Crystal, System, Functional, Substitution energy [eV]
SnMgTiTe4, "point defect Au_Sn in a sheet, sublattice concentration 1/4", MACE-MPA-0 (machine-learned potential), 0.57